HSE predicts that Rb2NaLaF6 (I4/m) has a theoretical lowest direct bandgap of 8.632 eV.

GGA-PBEsol gives CoCr2Se4 (C2/m, no. 12) (biaxially strained by +1.5% in the (001) plane) an a-axis lattice constant of 12.52 Å, a b of 3.651 Å, a cell length c of 6.155 Å, a theoretical density of 6.488 g/cm^3, a nearest-neighbor distance averaged over all atoms of 2.445 Å and a minimum distance from Se to its nearest neighbors of 2.404 Å.